r2SCAN+D3(BJ) run on ordered SnS1.25Te0.75 in P3m1, V_S⁰ defect (site 3 of 5), 36-atom cell finished: density of states within about 0.4 eV of the Fermi energy = 0.413 states/eV per atom
DFT-r2SCAN run on Ca4SnP in P4/mmm, In substituting for Sn, 1 in 4 finished: density of states within about 0.4 eV of the Fermi energy = 0.349 states/eV per atom
DFT-PBEsol run on Al2PtHf2 in P4/mbm finished: density of states within about 0.4 eV of the Fermi energy = 0.411 states/eV per atom
HSE12 run on Nb3Si5C8 in P3m1 finished: density of states within about 0.4 eV of the Fermi energy = 0.216 states/eV per atom
DFT-HSE06 run on Co6Zr2B in Fm-3m, Cu_Co defect, 1 in 24 (remark: doubtful: the cell isn't fully relaxed) finished: density of states within about 0.4 eV of the Fermi energy = 0.276 states/eV per atom, spin polarization near the Fermi level = -11.54 %, total magnetic moment per cell = 21.32 μ_B, maximum site-projected spin moment = 1.599 μ_B
r2SCAN-L run on HfTa2NbC4 in R3m, Pb substituting for Hf, 1 in 4 finished: density of states within about 0.4 eV of the Fermi energy = 0.328 states/eV per atom
DFT-r2SCAN run on SnInRu2 in P4/mmm, Ru_In⁰ defect, 32-atom cell finished: density of states within about 0.4 eV of the Fermi energy = 0.565 states/eV per atom
DFT-r2SCAN run on Ru3Pt2NiAl2 in P4/mmm finished: density of states within about 0.4 eV of the Fermi energy = 0.891 states/eV per atom
DFT-r2SCAN run on L12 Pd3Fe in Pm-3m, Na_Pd defect, 1 in 24 finished: density of states within about 0.4 eV of the Fermi energy = 0.720 states/eV per atom, spin polarization near the Fermi level = -47.75 %, total magnetic moment per cell = 34.42 μ_B, maximum site-projected spin moment = 3.481 μ_B
optB88-vdW run on Hf4S4SeTe3 in P1, Sb_Te defect (site 3 of 3), 1 in 6 (remark: doubtful: the average over energy may be far from the value at the Fermi level itself, and can even change the other way) finished: density of states within about 0.4 eV of the Fermi energy = 0.198 states/eV per atom
DFT-r2SCAN run on InB3P2As2 in Amm2, V_As⁰ defect, 72-atom cell finished: density of states within about 0.4 eV of the Fermi energy = 0.121 states/eV per atom
DFT-PBEsol run on Au3Ni13 in Amm2 finished: density of states within about 0.4 eV of the Fermi energy = 1.486 states/eV per atom, maximum site-projected spin moment = 0.664 μ_B
rVV10 run on MoTaTi2S8 in Imm2 finished: density of states within about 0.4 eV of the Fermi energy = 0.443 states/eV per atom
optB88-vdW run on Ca2Ir3O8 in R-3m finished: density of states within about 0.4 eV of the Fermi energy = 0.569 states/eV per atom
r2SCAN+SOC run on ordered Zr0.2Ti0.8 in C2/m, Sc_Ti defect, 1 in 24 finished: density of states within about 0.4 eV of the Fermi energy = 1.454 states/eV per atom
HSE03 run on NbS in P-3m1, Pb_Nb defect, 1 in 18 finished: density of states within about 0.4 eV of the Fermi energy = 0.484 states/eV per atom
DFT-PBEsol run on Ag2SrBa2 in P4/mbm finished: density of states within about 0.4 eV of the Fermi energy = 0.766 states/eV per atom
SOGGA11 run on Ag2CoNb4 in Cmmm finished: density of states within about 0.4 eV of the Fermi energy = 1.102 states/eV per atom, energy relative to the composition-weighted average of Nb4Co3 and Nb4Ag3 in their P6/mmm forms = 60.66 meV/atom
DFT-HSE06 run on Al3Pt2 in P-3m1, Zn_Al defect (11-fold site), 1 in 27 finished: density of states within about 0.4 eV of the Fermi energy = 0.169 states/eV per atom
DFT-r2SCAN run on GaCo2Ir in F-43m, Mn_Co defect (next to 4 Co and 4 Ir), 6.25% Mn finished: density of states within about 0.4 eV of the Fermi energy = 0.516 states/eV per atom, spin polarization near the Fermi level = -40.18 %, total magnetic moment per cell = 31.05 μ_B, maximum site-projected spin moment = 3.478 μ_B
DFT-PBEsol run on PtCa2Si in R3m, Si_Pt⁰ defect, 28-atom cell finished: density of states within about 0.4 eV of the Fermi energy = 0.656 states/eV per atom
DFT (LDA) run on Y8P3Te4Se in R-3m, Lu_Y defect (next to 3 P and 3 Te), 1 in 16 finished: density of states within about 0.4 eV of the Fermi energy = 0.382 states/eV per atom
DFT-r2SCAN run on Ba6Na16N in Im-3m, Ba_Na⁰ defect (6-fold site), 46-atom cell finished: density of states within about 0.4 eV of the Fermi energy = 0.764 states/eV per atom
DFT-PBEsol run on W3VN4 in Pmm2, v_W⁰ defect (site 2 of 3), 32-atom cell finished: density of states within about 0.4 eV of the Fermi energy = 0.397 states/eV per atom